DFT results

PBE run on MnCrB8 in C2/m, +1.2% uniaxial deformation along [100] finished: mean density of states in a window of roughly ±0.2 eV centred on EF = 0.164 states/eV per atom, electron spin polarization in an energy window around EF = 26.82 %, maximum local spin moment = 0.619 μ_B, ΔE vs. the undeformed cell = 1.693 meV per atom, uniaxial stress (tension positive) = 6.194 GPa